Computed values

Formula  Symmetry  Functional  avg. Bader charge (Sr) [e]  avg. Bader charge (Ca) [e]  avg. Bader charge (N) [e]  avg. Bader charge (Cl) [e]
Sr3CaN2Cl2  Cm  DFT (r2SCAN)  1.44  1.46  -2.02  -0.87